Calculated properties

trigonal Hg$_{8}$SSe$_{4}$Te$_{3}$ (P3m1, #156)
functional: PET-OMat-S (machine-learned potential)
wavenumber of the lowest-lying optical phonon at the Brillouin zone centre (negative if imaginary): 11.71 cm⁻¹